{"compound": "stishovite (silica)", "system": "(100) facet, 6.3 Å film", "method": "r2SCAN", "average nearest-neighbour interatomic distance [Å]": 1.721, "distance between the top and bottom atomic planes of the slab [Å]": 5.953, "closest atom–atom distance [Å]": 1.683}